1. free-standing HfO₂ slab (parent phase: polar orthorhombic Pca21, orientation: (011), cation layers: 6), P along c, 1 F⁻ adsorbed on the P+ surface and 1 F substituting for O on the P− surface per 37 Å²: r2SCAN+rVV10 (remark: not checked against measurements) bulk-normalized polar displacement at the slab center (component along the bulk polarization) 106 %, mid-film cation–anion polar displacement (in-plane magnitude) 0.217 Å, mid-slab polar offset of cations from anions in the direction of the positive surface 0.217 Å
2. a free-standing (010) film of 6 cation layers cut from polar orthorhombic (Pca21) ZrO2, polar axis c, with 1 HCl taken up on each face per 27 Å² cell: r2SCAN+rVV10 (remark: not checked against measurements) bulk-normalized polar displacement at the slab center (component along the bulk polarization) 109 %, mid-film cation–anion polar displacement (in-plane magnitude) 0.315 Å, magnitude of the relative cation–anion displacement along the surface normal in the middle of the slab 0.000 Å